Calculated properties

According to PBE+D3(BJ), TaWS4 (#187) (under +1% of biaxial strain in the (0001) plane) has an a-axis length of 3.260 Å and a lattice constant c of 12.00 Å.
At the SevenNet-l3i5 (machine-learned potential) level, Ga2Al2As3P (#42) shows a VRH shear modulus G of 32.00 GPa, a VRH Young's modulus of 83.00 GPa, an enthalpy of mixing ΔH_mix from the P-4m2 end members GaAlAs2 and GaAlP2 of -2.096 meV/atom, a Hill-averaged Poisson ratio of 0.297, an estimated Vickers hardness (empirical correlation) of 4.832 GPa and an isotropic aggregate VP of 5.213 km/s.
At the r²SCAN level, KNi2S2(101) surface (#139) (11.0 Å film) (remark: doubtful: it includes the strain energy of another functional's geometry) shows a surface energy γ of 0.43 J m-2.
At the GGA-PBEsol level, AlBN2 (P-4m2) shows a calculated largest eigenvalue gap in the neighborhood of the Fermi level of 2.919 eV and a calculated occupied-unoccupied gap of 2.919 eV.
According to GGA-PBE, a neutral Te-on-Ge antisite in Sn2GeSTe2 (#156) (24-atom cell) has an avg. 1NN radial relaxation around the defect (+ outward, − inward) of 0.106 Å and a largest atomic shift in the host crystal of 0.507 Å.
At the optB88-vdW level, SrCu2Ge2(100) surface (#139) (8.4 Å film) (remark: doubtful) shows a mean density of states in a window of roughly ±0.2 eV centred on EF of 0.414 states/eV per atom.
At the GGA-PBEsol level, CoNi2S4 (Fddd) shows an a-axis length of 9.239 Å, a cell length b of 9.240 Å and a lattice constant c of 9.245 Å.
According to GGA-PBEsol, Hf2Zr2AuCu(100) surface (#12) (22.5 Å film) has a mean nearest-neighbor separation of 2.834 Å, a film thickness measured between the outermost atomic centers of 20.57 Å and a shortest interatomic distance d_min of 2.744 Å.
According to HSE06@PBE, a neutral Si-site vacancy (site 1 of 2) in HfSi5N8 (#82) (28-atom cell) (remark: doubtful) has a calculated largest eigenvalue gap in the neighborhood of the Fermi level of 1.354 eV.
At the GGA-PBE level, ZrTi4N5 (#71) shows an a-axis length of 3.058 Å, a cell length b of 4.345 Å, a lattice constant c of 15.29 Å, a theoretical density of 5.765 g/cm^3, a mean nearest-neighbor separation of 2.130 Å and a shortest interatomic distance d_min of 2.119 Å.
At the PBE+D3 level, a neutral Zn self-interstitial in MgZnSn2O6 (#146) (40-atom cell) shows a calculated largest eigenvalue gap in the neighborhood of the Fermi level of 1.316 eV and a calculated occupied-unoccupied gap of 0.680 eV.
According to HSE06@PBE, KAlTe2(101) surface (#140) (10.7 Å film) has a calculated energy band gap of 2.65 eV.
At the PBE+D3(BJ) level, In2TeSe (#8) shows a mean atomic volume of 32.4 A^3/atom.
According to DFT-LDA, a sheet of ScSbSe2Te (R3m) (1 layer) (remark: doubtful) has an ionization potential (IP) of 4.95 eV.
According to optB88-vdW, SnBiSbTe4 (#160) has a calculated energy band gap of 0.28 eV.
At the vdW-DF-cx level, the (010) surface of PtPdSi2 (Pmc21) (18.2 Å film) shows a vacuum work function of 4.78 eV.
According to HSE06@PBE, GaP (#166) has a calculated minimum vertical band gap of 1.869 eV. In experiments on GaP (zincblende, F-43m), the smallest direct gap is 2.78 eV (300 K, at zone centre).
At the GGA-PBEsol level, a sheet of Nb2MoWSe8 (remark: doubtful: the cells may differ in a second way, such as a distortion that only some of them made, so their differences needn't come from the stated change) shows a ΔE_mix vs. isostructural 2D NbWSe4 and 2D NbMoSe4 of -1.739 meV/atom.
According to PET-OMat-S (machine-learned potential), a neutral Si-site vacancy (site 2 of 2) in ScSi2NbO8 (#119) (36-atom cell, from the pure elements) has an E_form of 11.35 eV.
At the r2SCAN+D4 level, Ga5AlSb6 (#156) shows a calculated largest eigenvalue gap in the neighborhood of the Fermi level of 0.495 eV and a calculated occupied-unoccupied gap of 0.495 eV.
According to GGA-PBEsol, InGaPAs (P3m1) has an a-axis length of 4.063 Å and a lattice constant c of 20.16 Å.
According to DFT-LDA, chalcopyrite MgSnAs2(110) surface (6.5 Å film) has a calculated energy band gap of 0.49 eV.
At the LDA+U level, BiCuSeO(100) surface (#129) (7.8 Å film) (remark: doubtful: it includes the strain energy of another functional's geometry) shows a surface energy γ of 0.84 J m-2.
According to rVV10, a sheet of TaMoSe4 (#8) (1 layer) has a cleavage energy Ecl of 0.49 J m-2.